Within DFT-HSE06, Na₃Ba₃As₂Bi (P6̄2m) (at 3 GPa) is found to have an a of 8.009 Å, a cell parameter along the c axis of 4.793 Å, a mass density of 5.238 g/cc, an average distance from each atom to its closest neighbor of 3.168 Å, a shortest Bi–neighbor distance in the first coordination shell of 3.128 Å and a maximum first-shell Bi–neighbour separation r_max of 3.474 Å. Pb₆S₂SeTe₃ (Pmmm) was studied in DFT-HSE06, where its calculated band-gap energy equals 0.43 eV. K₂Hg₂STeSe (Cm) was studied in MACE-MPA-0 (machine-learned potential), where its Voigt–Reuss–Hill shear modulus equals 3.47 GPa, its VRH-averaged elastic modulus E equals 9.62 GPa, its polycrystalline Poisson's ratio ν (Hill average) equals 0.387, its polycrystalline longitudinal sound velocity equals 1.935 km s⁻¹, its vt (polycrystal) equals 0.830 km s⁻¹ and its elastic Debye temperature θD equals 86.33 K. Within DFT-r2SCAN, V₅C₃P₂ (R3̄m) (on the lattice of Ti5C3P2) is found to have a DOS within ~0.2 eV of EF of 0.693 states/eV per atom. Rh4Co4Hg4Al3Ga (P-43m) was studied in SCAN+rVV10, where its DOS within ~0.4 eV of EF equals 0.471 states/eV per atom, its near-EF spin polarization equals -13.91 % and its highest spin moment of any atom equals 1.648 μB. Within DFT-PBEsol, TiTaO4 (P2/c) is found to have an atomic volume of 11.0 Å3/atom. Within DFT-HSE06, In₇P₄As₃ (R3m) (R3m order with 14% unlike pairs) is found to have a calculated band-gap energy of 0.82 eV. Au₂CdSiS₄ (Pmn2₁) was studied in DFT-r2SCAN, where its CBM effective mass equals 0.59 m₀. Within SevenNet-l3i5 (machine-learned potential), Cu₂MgGeS₂Te₂ (C2) is found to have a Voigt–Reuss–Hill shear modulus of 16.80 GPa, a VRH-averaged elastic modulus E of 46.02 GPa, a polycrystalline Poisson's ratio ν (Hill average) of 0.369, a polycrystalline longitudinal sound velocity of 4.165 km s⁻¹, a vt (polycrystal) of 1.896 km s⁻¹ and an elastic Debye temperature θD of 220.2 K. Sc₂Ti₂MoAl₃ (I4̄m2) was studied in DFT (LDA), where its calculated band-gap energy equals 0.00 eV. Within DFT-PBEsol, ZrHfCu (P4/nmm) is found to have a DOS within ~0.2 eV of EF of 0.581 states/eV per atom. Within MACE-MPA-0 (machine-learned potential), Ti5Ta4Co (P4/mmm) is found to have an atomic volume of 16.7 Å3/atom. Within DD-RSH-CAM, YVO₄ (I4₁/amd) is found to have a calculated band-gap energy of 6.10 eV. Measurements on YVO4 (I41/amd) find a band gap of 3.5 eV (host of activated phosphor). ZrSeTe (I212121) (+1% uniaxial strain along [010], other dimensions held) was studied in DFT-r2SCAN, where its calculated lowest direct band-gap energy E_dir equals 1.661 eV. Within SevenNet-l3i5 (machine-learned potential), YIn₂As₃ (I4/mmm) (remark: without LO-TO splitting) is found to have a highest Γ-point phonon frequency of 162 1/cm. Within DFT-HSE06, Mg3CdPbSeTe4 (Cm) is found to have a calculated lowest direct band-gap energy E_dir of 2.432 eV.